Simulation summary

BrClCs2F4Pt (No. 107) by N12 -> hole mass (harmonic mean over directions) 2.406 m_e
ordered ZnSe0.5Te0.5 (No. 25), neutral Te-on-Zn antisite (next to 4 Te), 24-atom simulation cell by r2SCAN meta-GGA (remark: doubtful) -> net spin moment of the cell 0.222 μB, largest spin moment on one atom 0.043 μB
AlNiSc2 (No. 25), neutral Sc vacancy (14-fold site), 32-atom simulation cell by HSE06 hybrid DFT -> density of states within about 0.4 eV of the Fermi level 0.453 states/eV per atom
CaBi2O4 (C2/m), (001) surface, 12.2 Å film by DFT (PBEsol) -> electron affinity 3.58 eV
S4VW (No. 51) by PET-MAD-S 1.6 (machine-learned potential) (remark: doubtful: it includes the strain energy of another functional's geometry) -> formation energy -0.99 eV/atom
AgLa5Zn4 (No. 123) by PET-OMat-S (machine-learned potential) -> bulk modulus 44 GPa
As5Ga3In3Sb (No. 25), Pb substituting for In (next to 4 As), sublattice concentration 1/6 by PET-OMAD-S (machine-learned potential) -> substitution energy 1.10 eV
Al5Rh4Ti (No. 123) by OFR2 -> density of states within about 0.2 eV of the Fermi level 0.338 states/eV per atom